Compound	Space group	Case	experimental value	Theory	Remark	Average electron effective mass [m_e]
Ba2TiSnO6	P4/mmm, #123	at 12 GPa	-	r²SCAN	doubtful	0.70
Ba3Si2	P4_32_12, #96	-	-	PBEsol	doubtful	0.92
ordered Sn0.5GeSi1.5N4	Pm, #6	-	-	PBEsol	-	0.37
La2Y2Lu2O9	P3m1, #156	-2.4% uniaxial strain along [0001]	-	PBE	doubtful	1.49
Sr2HfSnO6	I4/m, #87	-	-	optB88-vdW	doubtful	0.48
ordered Sn0.25Si0.75O2	C2, #5	-	-	LDA	-	0.62
Cd3Zn3S5Se	Cm, #8	+1% biaxial strain in the (001) plane	-	GLLB-SC	-	0.17
thallium lead triiodide	Cmcm, #63	+4.5% shear strain between [001] and [100]	-	PBE	-	0.37
titanium(IV) oxide	Fm-3m, #225	on the lattice of ZrO2	unstrained TiO2 (anatase, I41/amd): electron mass = 1 m_e (smallest effective mass, slightly oxygen-deficient)	PBEsol	-	0.89
AuScO2	R-3m, #166	-	-	r²SCAN	-	0.63
silicon(IV) bromide	P2_1/c, #14	+0.75% uniaxial strain along [001]	-	rev-vdW-DF2	-	0.61
ordered Zr0.25Ti0.75O2	Cmmm, #65	+4.5% shear strain between [100] and [010]	-	PBE	-	0.94
GeBiSbTe4	R3m, #160	-0.5% biaxial strain in the (0001) plane	-	LDA	doubtful: the gap is so narrow that the bands may be inverted	0.11
dicesium sodium yttrium hexachloride	Fm-3m, #225	at 1 GPa	-	GLLB-SC	-	1.27
SnWO5	I4mm, #107	at 3 GPa	-	PBE	-	1.41
CaHf2O5	Cmcm, #63	+1.5% biaxial strain in the (001) plane, other dimensions held	-	LDA	-	1.83
bismuth(III) oxybromide	Pnma, #62	+2.25% biaxial strain in the (001) plane	-	r²SCAN	-	0.62
CdMnZnSe3	Imm2, #44	-	-	PBEsol	not the ground state; doubtful: the gap is so narrow that the bands may be inverted	0.04
ordered MgS0.25Se0.25Te0.5	I4/mmm, #139	-	-	PBE	-	0.26
GaBPSb	P3m1, #156	-	-	PBEsol	doubtful	0.33
ordered SnS1.25Se0.75	Cm, #8	+0.8% uniaxial strain along [100]	-	PBEsol	-	0.36
ScIn3O6	R3, #146	-	-	PBEsol	-	0.26
ordered MoS1.5Te0.5	Imm2, #44	-	-	PBE+D3(BJ)	-	0.63
Be3ZnO3Se	Pm, #6	-	-	AM05	-	0.35
NaCdBO3	C2/c, #15	-	-	LAK	-	0.44
Cd6Se5Te	R3, #146	+3% uniaxial strain along [0001]	-	r2SCAN+D3(BJ)	-	0.09
BaSrHf2O6	P4/mmm	-	-	PBE	-	0.46
Sn5ZnO6	Cm, #8	-	-	PBEsol	-	0.62
PbHgS2	P3m1, #156	-	-	PBEsol	-	0.17
YScTa2O8	P2, #3	+1.6% uniaxial strain along [010]	-	PBE	-	1.75
MnN2O6	Pa-3, #205	+2% uniaxial strain along [111], other dimensions held	-	PBEsol	doubtful	2.93
HfZrGe2O8	Cm	on the lattice of HfZrTi2O8	-	PBE	-	0.56